Calculated properties

one additional H atom incorporated in an amorphous Ni₅₀Zr₅₀ matrix, not ZPE-corrected, lowest-energy site of one cell, surrounding Zr atoms at 2.05, 2.08, 2.10 and 2.19 Å by RPBE on rescaled r2SCAN geometries (remark: the same calculation in r2SCAN missed its lab check on diffusion barriers; a learned potential made the glass) → solution energy per atom at the most stable site relative to H₂ gas -0.68 eV
bare (100) face of TiN, reaction MoO2Br2 → MoO2Br* + Br* at a full inhibitor layer of acetylacetone (enol) (bound by Hacac → C5H7O2* + ½ H2; 3.4 per nm²), 1.78 nm² surface unit cell, gas-phase pressure of 10 Pa by transition-state theory on rev-vdW-DF2//r2SCAN+rVV10 (remark: not checked against measurements; from a constrained structure, not a true saddle; its electronic state is in doubt; with estimated vibrations) → log10 kr (reverse reaction, kr in s⁻¹) at 400 °C 7.8